At the optB86b-vdW level, YAl15As16S48 (#8) shows a net spin moment of 0.00 Bohr magnetons per atom.